## clean (110) face of InP, reaction Mg (adatom) + In (top layer) → Mg (top layer) + In (adatom) (incorporation of an adatom), A = 1.47 nm² per surface cell
r²SCAN+rVV10 results
q_Bader(Mg adatom): 1.42 e
Bader charge of the Mg atom in the top layer: 1.59 e